Task: estimate the PBE+D3(BJ) result for a neutral Pb vacancy (site 2 of 2) in MgPb3I8 in P2/m (24-atom cell).
Answer: mean outward shift of the defect site's first shell of neighbours -0.003 Å and largest shift of a host atom 0.154 Å

Q: What does GGA-PBE give for a neutral vacant tungsten site (VW) in W2MoSi6 (tungsten molybdenum silicide) in C2/m, monoclinic (27-atom cell)?
A: The mean outward shift of the defect site's first shell of neighbours is -0.058 Å and the largest shift of a host atom is 0.076 Å.

Q: What does GGA-PBE give for a neutral vacant copper site (VCu) in MgCu2 intermetallic in Fd-3m, cubic (24-atom cell)?
A: The mean outward shift of the defect site's first shell of neighbours is -0.052 Å and the largest shift of a host atom is 0.054 Å.

Task: estimate the GGA-PBE result for a neutral Y-on-Sc antisite in YScAlN3 in P3m1 (24-atom cell).
Answer: mean outward shift of the defect site's first shell of neighbours 0.061 Å and largest shift of a host atom 0.082 Å

Task: estimate the r²SCAN result for a neutral Sn-on-Ge antisite in Si2GeSn in P3m1 (36-atom cell).
Answer: mean outward shift of the defect site's first shell of neighbours 0.133 Å and largest shift of a host atom 0.146 Å

Task: estimate the DFT-LDA result for a neutral vacant silicon site (VSi) in α-cristobalite silica in P41212, tetragonal (24-atom cell).
Answer: mean outward shift of the defect site's first shell of neighbours -0.253 Å and largest shift of a host atom 0.599 Å

Task: estimate the GGA-PBE result for a neutral vacant gallium site (VGa) (site 3 of 6) in Ga6P5As in Cm, monoclinic (36-atom cell).
Answer: mean outward shift of the defect site's first shell of neighbours 0.017 Å and largest shift of a host atom 0.565 Å

Q: What does r²SCAN give for a neutral Sc vacancy (site 1 of 3) in Sc3Ga2AlN6 in Cm (36-atom cell)?
A: The mean outward shift of the defect site's first shell of neighbours is 0.155 Å and the largest shift of a host atom is 0.250 Å.

Task: estimate the GGA-PBEsol result for neutral antisite palladium on the aluminum sublattice (PdAl) (site 3 of 3) in PdZnAl6 intermetallic in Pmmm, orthorhombic (32-atom cell).
Answer: mean outward shift of the defect site's first shell of neighbours -0.027 Å and largest shift of a host atom 0.065 Å

Task: estimate the GGA-PBEsol result for a neutral Co vacancy in CoF2 in P42/mnm (under -1.6% of biaxial strain in the (001) plane, 24-atom cell).
Answer: mean outward shift of the defect site's first shell of neighbours 0.216 Å and largest shift of a host atom 0.256 Å

Q: What does GGA-PBE give for a neutral vacant manganese site (VMn) (11-fold site) in manganese(II) phosphide (Mn3P2) in C2/m, monoclinic (30-atom cell)?
A: The mean outward shift of the defect site's first shell of neighbours is -0.012 Å and the largest shift of a host atom is 0.213 Å.

Q: What does r²SCAN give for neutral antisite hafnium on the germanium sublattice (HfGe) (site 2 of 2) in HfZrGe2O8 in C2, monoclinic (24-atom cell)?
A: The mean outward shift of the defect site's first shell of neighbours is 0.176 Å and the largest shift of a host atom is 0.180 Å.

Task: estimate the GGA-PBEsol result for a neutral S vacancy (site 2 of 2) in PbAl2S4 in Cccm (28-atom cell).
Answer: mean outward shift of the defect site's first shell of neighbours -0.150 Å and largest shift of a host atom 0.645 Å

Q: What does GGA-PBE give for neutral antisite titanium on the molybdenum sublattice (TiMo) in Ti2NbMoN4 (titanium niobium molybdenum nitride) in P3m1, trigonal (32-atom cell)?
A: The mean outward shift of the defect site's first shell of neighbours is -0.004 Å and the largest shift of a host atom is 0.027 Å.

Q: What does GGA-PBE give for a neutral vacant silver site (VAg) in silver iodide (AgI) in I-4m2, tetragonal (under +3% of biaxial strain in the (001) plane, 32-atom cell)?
A: The mean outward shift of the defect site's first shell of neighbours is -0.016 Å and the largest shift of a host atom is 0.082 Å.

Task: estimate the GGA-PBEsol result for a neutral vacant indium site (VIn) (next to 1 As and 3 Sb) in In2AlAsSb2 in P3m1, trigonal (under +2% of biaxial strain in the (0001) plane (on the ordered crystal's own axes), 24-atom cell).
Answer: mean outward shift of the defect site's first shell of neighbours -0.428 Å and largest shift of a host atom 0.436 Å